DFT results

Task: estimate the DFT-r2SCAN result for tetragonal GeO2 ((110) biaxial strain, ε = -2.25%).
Answer: lattice strain perpendicular to the (110) planes 0.791 %

Task: estimate the MN15-L result for the zirconium ruthenium antimonide ZrRu2Sb (P4/mmm).
Answer: calculated energy gap 0.00 eV

Q: What does WC give for Li2MgCdSb2 (P-4m2)?
A: The calculated energy gap is 0.81 eV.

Q: What does DFT-PBEsol give for ordered W0.75Mo0.25 (Immm)?
A: The λ_ep is 0.297 and the 300 K electron mean free path is 16.49 nm.

Task: estimate the PET-OMat-S (machine-learned potential) result for ordered Ga0.8Al0.2P0.4As0.6 (R3m).
Answer: Voigt–Reuss–Hill shear modulus 41.67 GPa, VRH Young's modulus 103.3 GPa, C11 128.9 GPa, C12 39.05 GPa, C13 30.37 GPa and C33 138.7 GPa

Q: What does MN15-L give for the rubidium calcium cadmium arsenide Rb2CaCdAs2 (P-4m2)?
A: The calculated smallest direct gap is 0.811 eV.

Task: estimate the DFT-PBEsol result for InGaAlN3 (Cmc21) (remark: doubtful).
Answer: m_h* (harmonic average over directions) 0.512 m₀

Q: What does DFT-r2SCAN give for Nb4SnC2P (P-6m2)?
A: The ΔE_f is -0.73 eV atom⁻¹.

Q: What does DFT-r2SCAN give for ordered Sn0.2Ge0.7Si0.1 (P1)?
A: The calculated energy gap is 0.31 eV.

Task: estimate the MACE-MPA-0 (machine-learned potential) result for Ag2ZnSiS3Se (Cm).
Answer: ΔE_f -0.45 eV atom⁻¹

Task: estimate the BEEF-vdW result for the Y-Ni-Al compound Y3NiAl4 (Im-3m).
Answer: density of states within about 0.4 eV of the Fermi energy 0.792 states/eV per atom, Voigt–Reuss–Hill shear modulus 24.38 GPa, VRH Young's modulus 65.30 GPa, highest phonon frequency at q = 0 for the cell used in the calculation 305.1 cm-1 and Poisson's ratio (Voigt–Reuss–Hill average) 0.339

Task: estimate the DFT-HSE06 result for Li6YLuAs4 (C2/m).
Answer: lattice parameter along the a axis 15.28 Å, unit cell dimension b 4.197 Å, lattice constant c 7.268 Å, mass density 4.901 g/cm3, average nearest-neighbor distance 2.601 Å and ∠(a, c) of the conventional cell 118.4 deg

Q: What does DFT-PBEsol give for Ni2Ag2SnSb (P4mm)?
A: The volume per atom is 16.6 Å³/atom.

Q: What does DFT-r2SCAN give for ordered Sr2.5Ca0.5Ag2Hg (C2/m)?
A: The density of states within about 0.4 eV of the Fermi energy is 0.714 states/eV per atom.

Q: What does mTASK give for NaBiSSe (R3m) (remark: doubtful)?
A: The m_h* (harmonic average over directions) is 1.043 m₀.

Q: What does DFT-r2SCAN give for Zr4SiC2P (P-6m2)?
A: The density of states within about 0.2 eV of the Fermi energy is 0.315 states/eV per atom.

Task: estimate the DFT-PBEsol result for the magnesium lithium aluminum selenide Mg2LiAlSe4 (Cm).
Answer: ΔE_f -1.10 eV atom⁻¹

Task: estimate the DD-r2SCANH result for CsKBrI (R3m) (+1% uniaxial strain along [0001]).
Answer: calculated energy gap 6.52 eV

Q: What does AM05 give for the potassium palladium sulfide K2PdS2 (Cmc21)?
A: The volume per atom is 24.8 Å³/atom.

Task: estimate the MS1 result for the titanium ruthenium cobalt phosphide TiRuCoP2 (I-4m2) (with the lattice vectors of ScRuCoP2).
Answer: calculated energy gap 0.00 eV

Q: What does DFT-r2SCAN give for Hg7Se4Te3 (R3m) (with the lattice vectors of Pb7Se4Te3)?
A: The calculated energy gap is 0.00 eV.

Task: estimate the DFT-HSE06 result for 1T-PdSe2 (uniaxial strain ε = -1% along [0001]).
Answer: density of states within about 0.2 eV of the Fermi energy 0.298 states/eV per atom, mean carrier speed at the Fermi energy 5.204 10⁵ m/s, E(ε) − E(0) 0.377 meV per atom and σ (uniaxial, tension positive) -0.222 GPa

Task: estimate the DFT-HSE06 result for the In-Tl compound InTl2 (I4/mmm) (remark: without LO-TO splitting).
Answer: highest Γ-point phonon frequency 81 cm-1

Q: What does PET-OMAD-S (machine-learned potential) give for half-Heusler YNiBi (F-43m)?
A: The Voigt–Reuss–Hill shear modulus is 53.31 GPa, the VRH Young's modulus is 132.9 GPa, the C11 is 178.8 GPa, the C12 is 41.69 GPa, the C44 is 45.03 GPa and the Poisson's ratio (Voigt–Reuss–Hill average) is 0.246.

Q: What does DFT-PBEsol give for the zinc hafnium oxide ZnHfO3 (R3c) (with the lattice vectors of ZnTiO3)?
A: The static ε_r is 16.7.

Q: What does DFT (LDA) give for CsNaPdH2 (I4mm)?
A: The lowest zone-centre optic mode frequency (negative when imaginary) is -28.40 cm-1.

Q: What does PET-OMat-S (machine-learned potential) give for the sodium lithium thallium antimonide NaLiTlSb (R3m)?
A: The C44 is 2.61 GPa, the Poisson's ratio (Voigt–Reuss–Hill average) is 0.308, the speed of sound (longitudinal, polycrystalline) is 2.130 km/s, the transverse wave speed c_T in a polycrystalline solid is 1.121 km/s and the Debye temperature from elastic constants is 121.7 K.

Q: What does DFT-r2SCAN give for the strontium titanium oxide SrTiO3 (P21/m) (+3% strain along [001], no Poisson relaxation)?
A: The average nearest-neighbor distance is 1.966 Å, the shortest Ti nearest-neighbour distance is 1.752 Å and the distance from Ti to its farthest first-shell neighbor is 2.021 Å.

Task: estimate the r2SCAN+rVV10 result for Sn2HfSiO6 (R3).
Answer: ΔE_f -2.49 eV atom⁻¹

Q: What does DFT-r2SCAN give for the Li-Pd-Au compound LiPd2Au9 (P-3m1)?
A: The density of states within about 0.4 eV of the Fermi energy is 0.307 states/eV per atom.

Q: What does TM give for Lu2GaAl2N5 (I-4m2)?
A: The m_e* is 0.26 m₀.

Task: estimate the DFT-r2SCAN result for the Ba-La-Ag-Sn compound BaLaAg2Sn2 (P-3m1) (remark: doubtful: the average over energy may be far from the value at the Fermi level itself, and can even change the other way).
Answer: density of states within about 0.2 eV of the Fermi energy 0.446 states/eV per atom